DFT results

Task: estimate the DD-PBE0 on HSE06 geometries result for a complex of gallium-site cadmium and gallium-site cadmium (CdGa–CdGa) in GaN (charge -1, spin 1/2, about Cs symmetry, nucleus: Ga with 4 N at 1.92 to 1.96 Å, 4.59 Å from the atom with the most spin, mean of 2 alike).
Answer: ⁶⁹Ga nuclear quadrupole coupling eQV_zz/h -8.39 MHz and ∫(ρ↑ − ρ↓) dV over the atom's Voronoi cell 0.000 electrons